Computed values

| Compound | Symmetry | Case | Functional | Result |
|---|---|---|---|---|
| monoclinic CuAl$_6$ | C2/m | (1 0 0)-oriented surface, 11.2 Å film | GGA-PBEsol | mean NN distance 2.655 Å; film thickness measured between the outermost atomic centers 9.636 Å; shortest nearest-neighbor distance 2.597 Å |
| trigonal ordered In$_{0.5}$Ga$_{0.5}$N | P3m1 | (11$\bar{2}$0)-oriented surface, 10.1 Å film | GGA-PBEsol | mean NN distance 1.961 Å; film thickness measured between the outermost atomic centers 8.769 Å; shortest nearest-neighbor distance 1.851 Å |
| Pd2Au3 | - | (100) film, about 8 Å thick ({211} on the underlying cubic axes), with Co for the outermost Pd | GGA-PBEsol | mean NN distance 2.639 Å; thickness t measured between outermost atomic centres 6.543 Å; substituent–host nearest-neighbor distance in the film 2.538 Å |
| zincblende cadmium(II) telluride | F$\bar{4}$3m | (1 1 0)-oriented surface, 11.7 Å film | GGA-PBE | mean NN distance 2.815 Å; film thickness measured between the outermost atomic centers 9.735 Å; shortest nearest-neighbor distance 2.792 Å |